The reaction O-H* + MoO2Cl2 → O-MoO2Cl* + HCl at a full inhibitor layer of trimethoxy(phenyl)silane (bound by SiPh(OMe)3 + H* → SiC8H11O2* + CH4O; 2.1 per nm²) on amorphous SiO2 surface bearing 4.1 OH groups per nm² (in-plane cell area 1.45 nm², pressure of the gas 10 Pa) was studied in transition-state theory on HSE06-D3(BJ)//r2SCAN+rVV10 (remark: not checked against measurements; one patch of a glass that a learned potential made; the slab has a lower form; with estimated vibrations), where its log10 of the site-normalised net rate (s⁻¹) at 250 °C, parallel reactions not considered equals 0.5, its log10 of the site-normalised net rate (s⁻¹) at 400 °C, parallel reactions not considered equals 0.2 and its log10 of the site-normalised net rate (s⁻¹) at 550 °C, parallel reactions not considered equals 0.0.